Task: estimate the RPBE result for the (100) surface of Zr3Ru4Bi in P4/mmm (remark: on the ZrRu side of (100), nearest to Ru).
Answer: barrier to splitting gaseous N2 in RPBE 0.15 eV

Task: estimate the RPBE result for the (101) facet of NbCoSi (niobium cobalt silicide) in Pnma (remark: on (101), next to Co and Nb).
Answer: barrier to splitting gaseous N2 in RPBE 0.52 eV, barrier to splitting adsorbed N2 in RPBE 1.18 eV and transition-state energy for splitting N2 in RPBE 0.52 eV

Task: estimate the RPBE result for the (111) facet of Nd₂Rh₂Al intermetallic in Fdd2 (remark: on the Nd side of (111), next to Nd and Rh).
Answer: barrier to splitting gaseous N2 in RPBE 0.56 eV

Task: estimate the RPBE result for the (11-20) facet of Sc₂Co₃Ga intermetallic in P-3m1 (remark: on (11−20), nearest to Co and Sc).
Answer: barrier to splitting gaseous N2 in RPBE 0.06 eV